| crystal | system | theory | remark | result |
|---|---|---|---|---|
| amorphous SiO2 with 4.1 Si-CH3 per nm² | one impact of a neutral 5 eV H atom, incident along the normal, aimed at a point 0.1 Å from the highest Si atom, on a line that passes 1.28 Å from H 1.7 Å above the top and 1.40 Å from C 0.8 Å above the top, slab at 0 K, depths below the host's highest atom, negative above it | r2SCAN molecular dynamics | one trajectory, not a mean; a learned potential made the glass | total kinetic energy of the slab atoms after 0.3 fs 0.00 eV; total kinetic energy of the slab atoms after 2.3 fs 0.00 eV; total kinetic energy of the slab atoms after 4.4 fs 0.00 eV; total kinetic energy of the slab atoms after 6.4 fs 0.00 eV; total kinetic energy of the slab atoms after 8.5 fs 0.01 eV; total kinetic energy of the slab atoms after 10.7 fs 0.07 eV |
| Si(100)-(2×1), with one H on each dimer atom, after 3.4 exchanges per nm² of H for F | one impact of a neutral 25 eV Ar atom, incident along the normal, on a line that passes 1.44 Å from F 1.5 Å above the top and 1.75 Å from Si at the top, slab at 0 K, depths below the host's highest atom, negative above it | r2SCAN molecular dynamics | one trajectory, not a mean | total kinetic energy of the slab atoms after 1.2 fs 0.00 eV; total kinetic energy of the slab atoms after 7.1 fs 0.00 eV; total kinetic energy of the slab atoms after 13 fs 0.03 eV; total kinetic energy of the slab atoms after 19 fs 0.61 eV; total kinetic energy of the slab atoms after 25.4 fs 2.95 eV; total kinetic energy of the slab atoms after 32.1 fs 4.52 eV |